At the DFT (r2SCAN) level, a (001) thin film of CaGe (roughly 8 Å in thickness, outermost Ca sites occupied by La) shows a density of states within about 0.2 eV of the Fermi level of 0.318 states/eV per atom.

According to DFT (r2SCAN), Ca4SeS3O12 in Pm (remark: doubtful: it includes the strain energy of another functional's geometry) has an energy of mixing from CaSeO3 and CaSO3 in the Pnma structure of 3.921 meV/atom.

According to DFT (r2SCAN), In3P2As in I4/mmm has a lattice constant a of 3.936 Å and a lattice constant c of 16.68 Å.

At the DFT (PBEsol) level, a (11-20) film of MoN (about 9 Å thick, with Ti for the outermost Mo) shows a density of states within about 0.2 eV of the Fermi level of 0.457 states/eV per atom, a spin polarisation near the Fermi level of 17.63 % and a largest spin moment on one atom of 0.364 μB.

According to DFT (PBE), the (10-10) surface of PdFe in R-3m (3.9 Å slab) has a density of states within about 0.2 eV of the Fermi level of 0.889 states/eV per atom, a spin polarisation near the Fermi level of -63.70 % and a largest spin moment on one atom of 3.203 μB.

According to MACE-MPA-0+D3(BJ) (machine-learned potential), Al2InSc2N5 in R-3m has an elastic constant C44 of 114.0 GPa and a Poisson's ratio (Hill average) of 0.271.

According to DFT (LDA), the (110) surface of tetrataenite (FeNi) (5.2 Å slab) (remark: doubtful: it includes the strain energy of another functional's geometry) has a surface energy of 3.26 J/m2.

At the PET-MAD-S 1.6 (machine-learned potential) level, Ga6Sb4AsP in Cm shows a bulk modulus of 55 GPa.